{"compound": "SrAgSn", "space_group": "Pnma", "method": "DFT (r2SCAN)", "colour parameter L*": 76, "a* (CIELAB colour)": -7, "CIELAB b*": -1, "metric chroma C*_ab": 7}